At the DFT (r2SCAN) level, W at the Σ5 symmetric tilt grain boundary on the (310) plane with [001] tilt axis in fcc Cu (area per solute atom of 0.81 nm²) (remark: this method missed its lab check) shows a segregation energy from a substitutional site in bulk Cu (negative if bound) (most stable site) of -0.72 eV.

According to ωB97M-V//ωB97X-D3(BJ), electron-impact ion-pair formation from gas-phase ZrHCl2 giving ZrCl2⁺ and H⁻ (remark: not checked against measurements) has a thermochemical threshold energy at 0 K of 9.56 eV.

According to ωB97X-D3(BJ), gaseous Ru(O)H⁺ (triplet, cation of: hydridooxoruthenium) (remark: a ground state's spin is unsure) has a Ru-O distance of 1.612 Å, a Ru-H distance of 1.573 Å and a H-Ru-O angle of 106 degrees.

According to transition-state theory on RPBE//r2SCAN+rVV10, the etch step (*Si)2(*SiH)Si(OH) + HCl(g) → (*Si)(*SiH)SiCl(OH) + *SiH (HCl breaking the Si-Si back bond) on Si(100)-(2×1), with one OH and one H on each dimer, and every OH on the same side of the row (1.18 nm² cell) (remark: r2SCAN+rVV10 missed its lab check on barriers; a lower path may exist) has a log10 of the rate of crossing the barrier in s⁻¹ (from the gas at 1 Torr, per free site, 25 °C) of -35.8, a log10 of the rate of crossing the barrier in s⁻¹ (from the gas at 1 Torr, per free site, 250 °C) of -19.2 and a log10 of the rate of crossing the barrier in s⁻¹ (from the gas at 1 Torr, per free site, 600 °C) of -10.2.

According to DFT (r2SCAN), an O atom (bonded to 3 In and 1 Ga; 3.12 Å from the defect) at interstitial H (charge -1; as a hydroxyl; nearest metals Zn at 2.6 Å, In at 2.7 Å, In at 2.7 Å, In at 2.7 Å and In at 2.9 Å) in a-InGaZnO4 cooled at a rate of 270 × 10¹² K/s (remark: such values missed their lab check; a learned potential made the glass; it may ionize in a larger cell; metals trap two of the electrons, and in HSE06 such forms are almost never as stable as charge +1) has a quadrupole coupling C_Q of ¹⁷O of 2.91 MHz and a field-gradient asymmetry η of 0.82.

At the B2GP-PLYP-D3(BJ)//ωB97X-D3(BJ) level, gaseous WF(NH2) (name: amidofluorotungsten) (remark: the singlet is spin-contaminated, so the true gap is probably about twice this; a ground state's spin is unsure) shows an electronic energy of the singlet relative to the triplet of 0.28 eV.

At the RPBE on rescaled rev-vdW-DF2 geometries level, Ge_Ru in RuAl(110) (Al/Ru-terminated, site depth 4.2 Å) (remark: the same calculation in rev-vdW-DF2 missed its lab check on pure metals) shows a substitution energy (Ge taken from solid Ge, Ru returned to solid Ru) of 1.04 eV.

According to ωB97X-D3(BJ), gaseous Ta(OEt)3⁻ (doublet, anion of: triethoxotantalum) (remark: the ion is at best metastable) has a shortest Ta-O distance (center to ligand) of 1.922 Å, a longest Ta-O distance (center to ligand) of 1.985 Å, a smallest O-Ta-O angle of 101 degrees and a largest O-Ta-O angle of 155 degrees.